Simulation summary

* Sr2ScNbO6 (space group R-3): r2SCAN E_form -3.43 eV per atom
* In4ZrY (space group F-43m): rSCAN (remark: doubtful: it includes the strain energy of another functional's geometry) E_form -0.30 eV per atom